Compound & Symmetry & Case & Method & Mean Ta–neighbor distance (7 nearest neighbors) [Å] \\
\hline
tantalum titanium silicide (TaTiSi2) & #26 & m/n superlattice, m = 2, n = 2 & DFT (r2SCAN) & 2.631 \\